Formula; Space group; System; Functional; Remark; Electron effective mass [m_e]
cubic Zn3BeSe4; P-43m, No. 215; -3% uniaxial strain along [001]; GGA-PBEsol; -; 0.14
monoclinic C5H8Te3; C2/c, No. 15; -; optB88-vdW; -; 0.94
rhombohedral ordered In0.8Al0.2P0.8As0.2; R3m, No. 160; -2% biaxial strain in the (11-20) plane; GGA-PBEsol; -; 0.07
triclinic C8H26Al2N4; P-1, No. 2; at 3 GPa; r²SCAN+D4; doubtful: the cell isn't fully relaxed; 1.22
monoclinic In2NaBr3; C2/m, No. 12; C2 order with 50% unlike pairs; GGA-PBEsol; doubtful: it relaxed to a cell whose proportions differ from the given one's by over 8%; 0.37
Mg2Al2S2Se3; P-3m1; -; HSE06+D3(BJ); -; 0.37
BiFeO3; P4mm; +3% uniaxial strain along [100]; rev-vdW-DF2; -; 1.85
tetragonal Ga2Se2Te; I4_1md, No. 109; -0.5% biaxial strain in the (100) plane; r2SCAN meta-GGA; doubtful; 0.40